Simulation summary

Calculations on Heusler ScPd2In (Fm-3m) (on the lattice of TiPd2In) with BEEF-vdW yield a DOS near E$_F$ (about ±0.2 eV) of 0.516 states/eV per atom and a mean carrier speed at the Fermi energy of 6.217 10⁵ m/s.
Calculations on tetragonal Co$_2$GaAl (P4/mmm, no. 123) with HSE06 yield a DOS near E$_F$ (about ±0.2 eV) of 0.245 states/eV per atom and a mean carrier speed at the Fermi energy of 3.413 10⁵ m/s.
Calculations on tetragonal InGeS (P4/nmm, no. 129) with AM05+U yield a DOS near E$_F$ (about ±0.2 eV) of 0.361 states/eV per atom.
With HSE06, we obtain for orthorhombic Mo$_2$C (Pnnm, no. 58) a DOS near E$_F$ (about ±0.2 eV) of 0.464 states/eV per atom.